Al6SnAu [P4/nmm], 2 + 2 superlattice by rSCAN (remark: doubtful: it includes the strain energy of another functional's geometry) -> ΔHf 0.1 eV atom⁻¹
BiScO3 [R3m] by PBEsol -> ΔHf -2.4 eV atom⁻¹
MoVTeSSe2 [P3m1], (1,1) superlattice by rev-vdW-DF2 -> ΔHf -0.7 eV atom⁻¹
Ba4TeSe3 [Pm-3m] by PBE+D3 (remark: doubtful: it includes the strain energy of another functional's geometry) -> ΔHf -2.0 eV atom⁻¹
Pt2NiPdSi4 [Pm], 2 + 2 superlattice by MACE-MPA-0 (machine-learned potential) -> ΔHf -0.6 eV atom⁻¹
PdPb4 [Ccce] by PET-OMAD-S (machine-learned potential) -> ΔHf -0.1 eV atom⁻¹
Co2Cu2AlIn [P3m1], (2,2) superlattice by SevenNet-0 (machine-learned potential) -> ΔHf 0.2 eV atom⁻¹
Zn4SeSTe2 [P3m1], 1 + 1 superlattice by PET-OMat-S (machine-learned potential) -> ΔHf -0.6 eV atom⁻¹
Zr3CN [R32] by LAK (remark: doubtful: it includes the strain energy of another functional's geometry) -> ΔHf -1.1 eV atom⁻¹
ZrSeTe, 2D sheet by PET-OMat-S (machine-learned potential) (remark: doubtful: it includes the strain energy of another functional's geometry) -> ΔHf -1.1 eV atom⁻¹
Cd2SSe [P63mc] by PBE (remark: doubtful: it includes the strain energy of another functional's geometry) -> ΔHf -0.6 eV atom⁻¹
Zn4TeSSe2 [P3m1], (3,3) superlattice by r²SCAN -> ΔHf -0.8 eV atom⁻¹
GeSi2C3 [P63mc] by PET-OMat-S (machine-learned potential) -> ΔHf 0.0 eV atom⁻¹
MoWRu4Co2 [P-6m2], 2 + 2 superlattice by PBE -> ΔHf 0.1 eV atom⁻¹
ScVSiGe [P21], 2 + 2 superlattice by LDA (remark: doubtful: it includes the strain energy of another functional's geometry) -> ΔHf -0.6 eV atom⁻¹
AlGaB2P4 [P3m1], (2,2) superlattice by PET-OMAD-S (machine-learned potential) -> ΔHf -0.2 eV atom⁻¹
Co2Pd2BiSbAs2 [Pmm2], (1,1) superlattice by r²SCAN -> ΔHf -0.1 eV atom⁻¹
SnGe3Te4 [Cm] by r²SCAN -> ΔHf -0.1 eV atom⁻¹
Pb3CdTe2Se2 [Cm], (1,1) superlattice by r²SCAN -> ΔHf -0.6 eV atom⁻¹
K2ClBr [R-3m] by MACE-MPA-0 (machine-learned potential) -> ΔHf -2.0 eV atom⁻¹
Ca3Pb [Pm-3m] by PBEsol -> ΔHf -0.4 eV atom⁻¹
PbGePAs [Cm] by PBEsol -> ΔHf 0.1 eV atom⁻¹
In2Ga4AsPSb4 [P3m1], (2,2) superlattice by PET-MAD-S 1.6 (machine-learned potential) -> ΔHf -0.3 eV atom⁻¹
Y2TaNbO8 [P-4m2], (1,1) superlattice by PBEsol -> ΔHf -3.2 eV atom⁻¹
Sc2AlBP4 [Pm] by RPBE -> ΔHf -0.6 eV atom⁻¹
In3GaAl2Sb3As3 [Pmm2], (1,1) superlattice by r²SCAN (remark: doubtful: it includes the strain energy of another functional's geometry) -> ΔHf -0.3 eV atom⁻¹
In4P2SbAs [P-4m2], (2,2) superlattice by r²SCAN -> ΔHf -0.3 eV atom⁻¹
TiMoS4 [P-6m2] by PBE+D3(BJ) -> ΔHf -1.1 eV atom⁻¹
FeHgSb2 [P-3m1] by PBE (remark: doubtful: it includes the strain energy of another functional's geometry) -> ΔHf 0.2 eV atom⁻¹
Ni2SeS [R3m], (1,1) superlattice by WC (remark: doubtful: it includes the strain energy of another functional's geometry) -> ΔHf -0.4 eV atom⁻¹
CdAlGaS4 [I-4], (1,1) superlattice by PBE+D3(BJ) (remark: doubtful: it includes the strain energy of another functional's geometry) -> ΔHf -0.9 eV atom⁻¹
VTe2, 2D sheet by rev-vdW-DF2 -> ΔHf -0.2 eV atom⁻¹